First-principles data

formula	symmetry	functional	mean atomic volume [Å³/atom]
monoclinic CrP4	C2/c, No. 15	r2SCAN+D4	15.3